protonolysis reaction Ti(CH3O)3Cl(g) + CH3OH(g) → Ti(CH3O)4(g) + HCl(g) | ωB97X-D3(BJ) | Ti-O distance (new bond in the first product) 1.80 Å | Ti-O Mayer bond order (new bond in the first product) 0.97 | Hirshfeld charge on the Ti in the first product 0.67 e | H-Cl distance (new bond in the second product) 1.28 Å | H-Cl Mayer bond order (new bond in the second product) 0.99
the gas-phase protolysis Ti(CH3O)3Br + CH3OH → Ti(CH3O)4 + HBr | ωB97X-D3(BJ) | Ti-O distance (new bond in the first product) 1.80 Å | Ti-O Mayer bond order (new bond in the first product) 0.97 | Hirshfeld charge on the Ti in the first product 0.67 e | H-Br distance (new bond in the second product) 1.42 Å | H-Br Mayer bond order (new bond in the second product) 0.99
first transition state (TS1) along the pathway by which HF breaks the Ti–O bond of Ti(OH)3-OTi(OH)3 (a cluster representing TiO2) in water, 2 further explicit waters, etchant at 1 mol/L, a path on which the metal first binds the new group; at this point: Ti-F forms | B3LYP-D4/C-PCM | Ti-O distance (bond to the leaving group) 1.806 Å | magnitude of the imaginary frequency 122 cm-1 | Ti-F distance (forming bond) 2.777 Å | angle between the forming bond and the bond to the leaving group 80 degrees
second transition state for cleavage of the Ti–O bond in the TiO2 cluster model Ti(OH)3-OTi(OH)3 by HF2⁻ in water, 1 further explicit water, etchant at 1 mol/L, a path on which the metal first binds the new group; at this point: Ti-F forms | B3LYP-D4/C-PCM | Ti-O distance (bond to the leaving group) 1.926 Å | magnitude of the imaginary frequency 145 cm-1 | Ti-F distance (forming bond) 2.468 Å | angle between the forming bond and the bond to the leaving group 89 degrees
second intermediate in the aqueous cleavage of the Ti-O bond of Ti(OSiH3)2(OH)-OSiH3 (a cluster model of a silicate of Ti) by H3PO4, 3 further explicit waters, etchant at 1 mol/L, a path on which the metal first binds the new group; at this point: with the bond whole and a new group other than water on the metal | B3LYP-D4/C-PCM | Ti-O distance (bond to the leaving group) 2.169 Å
protonolysis reaction Ti(CH3O)I3(g) + CH3OH(g) → Ti(CH3O)2I2(g) + HI(g) | ωB97X-D3(BJ) | Ti-O distance (new bond in the first product) 1.73 Å | Ti-O Mayer bond order (new bond in the first product) 1.13 | Hirshfeld charge on the Ti in the first product 0.43 e | H-I distance (new bond in the second product) 1.61 Å | H-I Mayer bond order (new bond in the second product) 0.99
fourth transition state in the aqueous cleavage of the Ti-O bond of Ti(OH)3-OTi(OH)3 (a cluster model of TiO2) by H2O2 (keeping its O-O bond), 3 further explicit waters, etchant at 1 mol/L, a path on which the metal first binds the new group; at this point: Ti-O breaks | B3LYP-D4/C-PCM | Ti-O distance (bond to the leaving group) 2.832 Å | magnitude of the imaginary frequency 79 cm-1